## strontium metatantalate (C2/m, No. 12), biaxial ε_∥ = +1%, (100) plane
r2SCAN results
strain energy: 1.604 meV atom⁻¹
mean biaxial stress (tension positive): 1.983 GPa

## Cd₂BaRb₂S₄ (C2/m, No. 12), same cell size and shape as Cs₂BaCd₂S₄
DD-r2SCANH results
calculated smallest direct gap: 3.520 eV

## MoNb₂ZrS₈ (P3m1, No. 156)
GFN1-xTB (tight binding) results
remark: doubtful: it relaxed to a cell whose proportions differ from the given one's by over 8%
atomic volume: 18.1 A^3/atom

## CoRhScSi₂ (C2, No. 5), [100] axis strained uniaxially by -0.5%
r2SCAN results
atomic volume: 14.4 A^3/atom

## Ni3RhPt2 (P3m1)
HISS results
D(E) averaged from about 0.2 eV below to about 0.2 eV above E_F: 0.285 states/eV per atom
spin polarisation near the Fermi level: -26.06 %
largest on-site spin moment: 1.387 μB

## PbB₂Te₄ (I422, No. 97)
HSE06 results
calculated smallest direct gap: 1.735 eV
hole eff. mass (directional harmonic avg.): 0.324 m_e

## PbSnAg₂Te₄ (Fmm2, No. 42)
r2SCAN results
atomic volume: 36.5 A^3/atom

## A15 vanadium-gallium, spin polarisation off
r2SCAN results
remark: doubtful: it includes the strain energy of another functional's geometry
ΔE with respect to the FM-initialized state: 11.60 meV per V atom

## Al₄GaAs₄Sb (Imm2, No. 44)
SCAN+rVV10 results
remark: doubtful: it includes the strain energy of another functional's geometry
ΔE_f: -0.45 eV atom⁻¹

## Ca2GeS3 (C2/c)
r2SCAN results
ΔE_f: -1.67 eV atom⁻¹

## PbSnS3 (Pm-3m), at 12 GPa
vdW-DF-cx results
compression modulus: 110 GPa

## PtTi₂SiGe (Cmmm, No. 65)
HSE06 results
calculated bandgap energy: 0.00 eV

## Cr8Ir (I4/mmm)
vdW-DF-cx results
calculated bandgap energy: 0.00 eV

## Ga₂ScY₅O₂ (Amm2, No. 38)
PET-OMAD-S (machine-learned potential) results
atomic volume: 19.8 A^3/atom

## chalcopyrite BeGeN₂
GLLB-SC results
hole eff. mass (directional harmonic avg.): 0.573 m_e

## MnSrSO₆ (P312, No. 149)
PBEsol results
atomic volume: 11.6 A^3/atom

## C5H5FAtN (P21/m)
HSE06+D3 results
atomic volume: 14.5 A^3/atom

## Ru₄W (I4/m, No. 87)
HSE06 results
calculated bandgap energy: 0.00 eV

## AlInB₂P₄ (I4̄2m, No. 121)
HSE06 results
calculated bandgap energy: 1.26 eV

## Pd₄MnTiHf₆ (I4mm, No. 107), sheared by +1.5% between the [110] and [001] axes
PBEsol results
remark: not the ground state
net magnetic moment μ: 0.21 Bohr magnetons per atom

## SrGeCl₆ (Fm3̄m, No. 225)
SevenNet-0 (machine-learned potential) results
remark: without LO-TO splitting
maximum zone-center phonon frequency (no LO-TO splitting): 299 1/cm

## BiLi₃Se₄ (I4/mmm, No. 139)
r2SCAN results
atomic volume: 21.6 A^3/atom

## V₃CuO₈ (C2/m, No. 12), biaxial ε_∥ = -1%, (010) plane
r2SCAN results
lattice constant a: 8.152 angstrom
lattice parameter b: 5.589 angstrom
cell length c: 6.296 angstrom
ρ_calc: 3.996 g/cm3
avg. NN distance r_NN: 1.732 angstrom
minimum first-shell distance around Cu: 1.879 angstrom

## RbAmO2F2 (R-3m), +1.5% biaxial strain in the (11-20) plane
HSE12s results
net magnetic moment μ: 0.67 Bohr magnetons per atom